DFT results

SiO2 (space group P3121), α-quartz structure, in tension along [2-1-10], other stresses relaxed | r2SCAN | true tensile stress (at 15% tensile strain) 18.2 GPa | true tensile stress (at 17.5% tensile strain) 22.1 GPa | true tensile stress (at 20% tensile strain) 26.0 GPa | true tensile stress (at 22.5% tensile strain) 30.0 GPa | true tensile stress (at 25% tensile strain) 33.9 GPa | true tensile stress (at 27.5% tensile strain) 37.6 GPa
Cu (space group Fm-3m), (3 3 -1) surface, unreconstructed, vicinal to (110) | LDA on rescaled PBEsol geometries (remark: not checked against measurements) | surface energy 2.0 J/m²
amorphous In-Ga-Zn-O (In:Ga:Zn = 2:1:2), O atom (neighbours Ga at 1.84 Å (which has 5 O), Ga at 1.85 Å (4 O), Zn at 2.12 Å (5 O), Zn at 2.29 Å (5 O)), quenched sample no. 4, free of defects, convolved with a 1 eV broadening function, energies calibrated on the observed peak of ZnO | LAK with a full core hole on r²SCAN geometries (remark: such values missed their lab check; a learned potential made the glass) | onset of the O K-edge absorption (where the cross-section reaches 0.25 Mb) 532.91 eV | centroid of the O K-edge absorption (over 528 to 548 eV) 538.68 eV | peak energy of the O K-edge absorption (1st of 2 peaks) 535.4 eV | peak energy of the O K-edge absorption (2nd of 2 peaks) 537.9 eV
clean TiN(100) surface, reaction MoCl5 → MoCl4* + Cl* at a full inhibitor layer of hexafluoroacetylacetone (enol) (bound by Hhfac → C5HO2F6* + ½ H2; 2.8 per nm²), surface cell area 1.78 nm², p = 10 Pa | transition-state theory on rev-vdW-DF2//r²SCAN+rVV10 (remark: not checked against measurements; a product has no bond to the surface, and might desorb; an unconfirmed saddle; other bonds change too; the adsorbed precursor is ionized, so this holds only at about one per cell; the product can fall back, so it assumes a further step that takes 1 s; with estimated vibrations) | log10 of the net rate per site in s⁻¹, ignoring competing reactions (250 °C) -11.1 | log10 of the net rate per site in s⁻¹, ignoring competing reactions (400 °C) -10.5 | log10 of the net rate per site in s⁻¹, ignoring competing reactions (550 °C) -11.3
formation of [Bi(NH3)(H2O)7]³⁺ from [Bi(H2O)8]³⁺ and NH3 in water with loss of H2O | LC-ωPBE-D3(BJ)/SMD//B3LYP-D4 with no outer waters (remark: the same calculation in ωB97M-V/SMD missed its lab check; the method's mean absolute error on like measurements is 8.8 log units) | log10 of the binding constant at 25 °C 5.4
tetragonal BaTiO3 (space group P4mm), N on O's site, on the 2c site with 2 Ti neighbours at a mean 1.99 Å | G₀W₀@r²SCAN + r²SCAN relaxation energies (remark: the perfect host is probably unstable at 0 K; a charge may not be stable; the host's gap is unsure; not converged with the cell's size; not checked against measurements) | transition level above valence band (+4/+3) 0.86 eV
amorphous InGaZnO4 quenched at 270 K/ps, O atom (bonded to 1 In and 2 Zn; 2.59 Å from the defect) at interstitial H (charge -1; as H on metal; nearest metals In at 1.8 Å, Zn at 2.1 Å, In at 2.8 Å, Ga at 3.1 Å and Zn at 3.3 Å) | HSE06 on r²SCAN geometries (remark: such values missed their lab check; a learned potential made the glass; usually not the lowest form at this charge; includes a lasting rearrangement of the glass) | quadrupole coupling C_Q of ¹⁷O 5.27 MHz
splitting of surface-bound SiICH3 into surface-bound CH3 and SiI on the Si-terminated (210) face of TiSi (b shortest, a longest) | harmonic transition-state theory on r²SCAN+rVV10//rev-vdW-DF2 (remark: the same calculation in rev-vdW-DF2 missed its lab check on barriers) | log10 of the forward rate constant in s⁻¹ (200 °C) -1.0 | log10 of the forward rate constant in s⁻¹ (300 °C) 1.5 | log10 of the forward rate constant in s⁻¹ (400 °C) 3.2 | log10 of the backward rate constant in s⁻¹ (300 °C, per site at unit coverages) 8.2